Calculations on a Ga atom (bonded to 4 O; to 5 O without the defect; 3.73 Å from the defect) at interstitial H (charge -1; as a hydroxyl; nearest metals Zn at 2.5 Å, Ga at 2.5 Å, Ga at 2.6 Å, Zn at 2.9 Å and Ga at 3.1 Å) in amorphous mixed oxide of indium, gallium and zinc in the atomic proportions 1:2:1 with r²SCAN (remark: such values missed their lab check; a learned potential made the glass; it may ionize in a larger cell; metals trap two of the electrons, and in HSE06 such forms are almost never as stable as charge +1; includes a lasting rearrangement of the glass) yield a ⁷¹Ga quadrupole coupling constant (C_Q) of -17.1 MHz and an asymmetry parameter η of the electric field gradient tensor of 0.79.